compound; space group; method; remark; energy relative to the composition-weighted average of Ba3Nb2O8 and Pb3Nb2O8 in their R-3m forms [meV/atom]
BaPb2Nb2O8 (barium lead niobium oxide); R3m, #160; DFT-r2SCAN; doubtful: the cell and its end members may not have kept one structure; -0.595